Calculated properties

Formula & Space group & System & Theory & Vacuum work function [eV] \\
\hline
MnFe4CoRh2 & P4/nmm & (201) surface & DFT (r2SCAN) & 4.5 \\
ZrNi2Be3 & Cmmm & (131) surface, no spin & DFT (r2SCAN) & 4.3 \\
orthorhombic ThNi4Al intermetallic & Cmmm & (221) face, NM calculation & DFT (r2SCAN) & 3.9 \\
Zr3P & Cmcm & (023) surface & DFT (r2SCAN) & 3.8 \\
ErReB4 & Pbam & (211) surface & DFT (r2SCAN) & 4.2 \\
orthorhombic ZrNi2RuBe2 intermetallic & Cmmm & (111) face, NM calculation & DFT (r2SCAN) & 4.5 \\
cubic thallium monosulfide & Fm-3m & (111) face & DFT (r2SCAN) & 4.0 \\
CoNi & Pmma & (100) surface & DFT (r2SCAN) & 5.0 \\
hexagonal TaNiB (tantalum nickel boride) & P-62m & (20-21) face, NM calculation & DFT (r2SCAN) & 4.4 \\
rhombohedral Pt3InSn intermetallic & R-3m & (0001) face & DFT (r2SCAN) & 4.6 \\
tetragonal Y2InGe2 (yttrium indium germanide) & P4/mbm & (310) face & DFT (r2SCAN) & 3.5 \\
Hf4Ga2N & P4/mmm & (103) surface & DFT (r2SCAN) & 4.3 \\